DFT results

Compound & Symmetry & System & Method & Remark & Result \\
\hline
Mg$_{2}$LaPd$_{2}$ & I4/mmm & - & vdW-DF-cx & - & D(E) averaged from about 0.2 eV below to about 0.2 eV above E$_{F}$ 0.468 states/eV per atom \\
Pb$_{3}$Sn$_{2}$Se$_{2}$Te$_{3}$ & Imm2 & - & PET-MAD-S 1.6 (machine-learned potential) & - & softest optical mode frequency at q = 0 (negative if unstable) -86.20 cm^-1 \\
GeSi6C7 & R3m & - & HSE06 hybrid DFT & - & calculated band gap E$_{g}$ 2.6 eV \\
K$_{2}$PdClBr$_{3}$ & Amm2 & - & r2SCAN meta-GGA & - & maximum phonon frequency at Γ (simulation cell) 294.6 cm^-1 \\
Hf$_{2}$GaC & R$\bar{3}$m & +1.5% uniaxial strain along [11-20] & HSE06 hybrid DFT & - & D(E) averaged from about 0.2 eV below to about 0.2 eV above E$_{F}$ 0.233 states/eV per atom; mean carrier speed at the Fermi energy 6.607 10⁵ m/s; energy difference ΔE with respect to the unstrained lattice 2.848 meV per atom; uniaxial stress σ (positive in tension) 3.712 GPa \\
In$_{2}$Ga$_{2}$PSb$_{3}$ & Cm & - & r2SCAN meta-GGA & doubtful: the gap is so narrow that the bands may be inverted & CBM effective mass 0.03 mₑ \\
V$_{4}$SiGe$_{3}$ & R3 & - & r2SCAN meta-GGA & - & formation energy from the elements -0.3 eV atom⁻¹ \\
Cu5Al3 & Cmmm & - & GGA-PBEsol & - & mass per unit volume 6.670 g/cm³; mean nearest-neighbour distance 2.519 Å; lattice parameter a 5.671 Å; unit-cell parameter b 11.19 Å; unit-cell edge length c 3.130 Å; Cu-site bond distance averaged over the first neighbor shell 2.671 Å \\